Simulation summary

[PET-OMat-S (machine-learned potential)] AlB₂Mn₂ MAB phase in Cmmm, uniaxial ε_[100] = +2%, ε⊥ = 0: lowest optical phonon frequency at Γ (imaginary shown as negative) = 213.2 1/cm